First-principles data

A neutral missing N atom (VN) (site 1 of 2) in Hf2TiMo3N6 [P1, No. 1] (vs. pure elements, 36 atoms/cell) was studied in HSE06 (remark: doubtful: it includes the strain energy of another functional's geometry), where its E_f equals 3.14 eV.